* BN (space group F-43m), Hf$_{\mathrm{B}}$, in the q = +1 charge state: r²SCAN distance from Hf to N (the 4 nearest N) 1.90 Å, stretching force constant between Hf and N (the 4 nearest N) 31.3 eV/Å²
* wurtzite GaN (space group P63mc), Hf on Ga's site, charge +1: GGA-PBEsol (remark: from a small supercell, whose images affect the defect strongly) distance from Hf to N (the 3 nearest N) 2.03 Å, stretching force constant between Hf and N (the 3 nearest N) 15.5 eV/Å², distance from Hf to N (the 4th nearest N) 2.04 Å, stretching force constant between Hf and N (the 4th nearest N) 14.2 eV/Å²